Calculated properties

With DFT (PBEsol), we obtain for the band of the N-H stretch of weakly hydrogen-bonded NH bonded to three Al (one mode per cell) at the reacting site before the step O-H* + HfCl4 → O-HfCl3* + HCl on AlN(10-10), with one OH on each top Al and one H on each top N (0.9 nm² cell) (remark: not checked against measurements; rough, from few k-points) an absolute IR intensity A per cell (E ∥ surface, both directions summed) of 150 km/mol.
With r2SCAN meta-GGA, we obtain for Li on Pb's site in tetragonal PbTiO3 in P4mm a Q_Bader(Li), q = -1 of 0.91 e.
With HSE06 hybrid DFT, we obtain for a complex of Zr replacing La and an O vacancy (ZrLa–VO) in hexagonal La2O3 in P-3m1 (charge +2, spin 1/2, on the O site with 4 La at a mean 2.39 Å, about C3v symmetry, nucleus: O with 6 La at 2.63 to 2.80 Å, 2.63 Å from the atom with the most spin, mean of 3 alike) a ¹⁷O A-tensor eigenvalue of smallest magnitude of -2.54 MHz, a ¹⁷O principal hyperfine coupling constant (middle by magnitude) of -2.54 MHz, a largest-magnitude principal value of the ¹⁷O hyperfine tensor of -6.96 MHz and a core spin-polarisation contribution to A_iso(¹⁷O) of 0.75 MHz.
Calculations on the reaction ZrBr3* + F* + SiBr4(g) → ZrBr4* + SiFBr3(g) at a top Zr atom (originally bonded to 6 F) on (-111) surface of β-ZrF4 (1.80 nm² cell) with RPBE//r2SCAN+rVV10 (remark: not checked against measurements; a state may be metastable) yield a ligand uptake energy (negative = exothermic) of 0.96 eV.
With PBEsol (partly with r2SCAN force constants) + T-matrix and Boltzmann transport, we obtain for In replacing Zn (InZn) in sphalerite ZnTe (charge +1, no free-carrier scattering) (remark: the same calculation in r2SCAN missed its lab check on dopants that give free carriers; the defect's scattering is probably a little low; the change in the bonds probably reaches beyond the atoms calculated) a number density of defects degrading the 300 K lattice thermal conductivity by 10% of 5.5e+19 per cm³ and a number density of defects degrading the 300 K lattice thermal conductivity by 50% of 7.1e+20 per cm³.
With HSE06 on r2SCAN geometries, we obtain for an O atom (neighbours Zn at 1.88 Å (which has 4 O), In at 2.03 Å (5 O), In at 2.16 Å (5 O); 3.18 Å from the defect) at an O vacancy with one H 3.4 Å away (charge -1; as H on metal; the missing O was bonded to 3 In and 1 Zn; the metals nearest to the vacant site are Zn at 1.6 Å, In at 1.9 Å, In at 1.9 Å, In at 2.8 Å and In at 3.4 Å) in amorphous indium-zinc oxide (1:1 In:Zn) (remark: such values missed their lab check; a learned potential made the glass; it may ionize in a larger cell; metals trap two of the electrons, and in HSE06 such forms are almost never as stable as charge +1) a ¹⁷O QCC (C_Q) of 4.97 MHz and an asymmetry parameter η of the electric field gradient tensor of 0.33.
With HSE06 hybrid DFT, we obtain for Ta on Hf's site next to Zr on Hf's site in HfO2 in Pca21 (charge 0, spin 1/2, about C1 symmetry, nucleus: Hf with 7 O at 2.04 to 2.26 Å, 3.38 Å from the atom with the most spin) (remark: hardly checked against measurements for such a metal; the electron may be partly the host's own; the isotropic part lacks core polarization) a ¹⁷⁷Hf principal hyperfine coupling constant (smallest in magnitude) of 12.4 MHz, an intermediate-magnitude principal value of the ¹⁷⁷Hf hyperfine tensor of 13.3 MHz and a ¹⁷⁷Hf HFC principal value Aii (greatest in magnitude) of 13.7 MHz.
With HSE06 hybrid DFT, we obtain for a complex of In at a substitutional site and Pt at a substitutional site (InSi–PtSi) in c-Si (charge 0, spin 1/2, about Cs symmetry, nucleus: Si with 4 Si at 2.34 to 2.36 Å, 6.13 Å from the atom with the most spin, mean of 2 alike) (remark: the isotropic part lacks core polarization) an isotropic ²⁹Si hyperfine parameter A_iso of -21.2 MHz and a ²⁹Si anisotropic HFCC A_aniso (A∥ = A_iso + 2A_aniso) of -4.95 MHz.
With r2SCAN+rVV10, we obtain for a gain peak (mostly the rock of CH3 bonded to N) in the infrared difference spectrum (after less before, reacting groups only, field normal to the surface, 20 cm-1 line width) of the step Hf-O-H* + Hf(NMe2)4 → Hf-O-Hf(NMe2)3* + HNMe2 (earlier: HfCl4 binds at O-H and loses Cl as HCl, then H2O replaces the grafted group's Cl with OH, releasing HCl (three times)) on α-cristobalite SiO2(101) surface with 4.9 single silanol groups per nm² (1.6 nm² cell) (remark: not checked against measurements; the product may have lower forms) an increase in IIR per cell, reported as one line of the same peak amplitude of 35 km/mol.
With LC-ωPBE-D3(BJ)/SMD//B3LYP-D4, we obtain for the aqueous Si-O bond cleavage of Si(OH)F2-OH by HF plus H3PO4 (3 further explicit waters, etchant at 1 mol/L, its parts already together, associative path) (remark: this method missed its lab check) an effective activation Gibbs energy at 25 °C (maximum rise above the lowest preceding minimum, reactants included) of 36.2 kJ/mol and a log10(k_Eyring/s⁻¹) per bond at 25 °C with 1 mol/L pre-associated etchant of 6.4.
With r2SCAN+rVV10, we obtain for the ligand transfer F* + ZrCl4 → Cl* + ZrFCl3, which hands Cl to a top La atom (originally bonded to 9 F) on (0001) LaF3 surface (1.33 nm² cell) a Cl-La separation at the saddle point (bond formed in the reaction) of 2.80 Å, a Zr-F separation at the saddle point (bond formed in the reaction) of 2.36 Å, a zirconium-chlorine distance in the transition-state geometry, for the bond that breaks of 2.85 Å, a F-La interatomic distance at the saddle point, shorter of two bonds the reaction breaks of 2.44 Å, a F-La interatomic distance at the saddle point, longer of two bonds the reaction breaks of 2.48 Å and a ν_imag of the transition state (lower bound) of 50 cm^-1.
Calculations on an interstitial N atom (N_i) in baddeleyite (ZrO2) (net spin 0 μB at charge +1 and 1 μB at charge 0, in a metastable form at charge +1) with r2SCAN meta-GGA (remark: one charge is never the lowest (negative U)) yield a mass-weighted atomic displacement between the relaxed +1 and 0 charge states of 6.48 amu^½ Å and a largest atomic displacement between the +1 and 0 charge states of 0.97 Å.